Computed values

Sc₂S₂Se (space group No. 166) by PET-OMat-S+D3(BJ) (machine-learned potential) => Voigt–Reuss–Hill shear modulus 24.31 GPa, isotropic Young's modulus in the Voigt–Reuss–Hill (VRH) scheme 61.19 GPa, elastic stiffness constant C11 115.5 GPa, elastic stiffness constant C12 33.99 GPa, elastic stiffness constant C13 15.33 GPa, elastic stiffness constant C33 53.48 GPa